{"formula": "4H-SiC", "case": "chlorine–nitrogen defect pair (Cl_C–N_C), 4H polytype, charge +1, spin 1/2, on the hexagonal site of C and the hexagonal site of C, about C1 symmetry, nucleus: Cl with 3 Si at 2.21 to 2.43 Å, part of the defect, 2.43 Å from the atom with the most spin", "xc": "PBEsol on HSE06 geometries", "quadrupole coupling eQVzz/h of ³⁵Cl [MHz]": 20.9, "net spin on the atom (in its Voronoi cell) [electrons]": 0.021}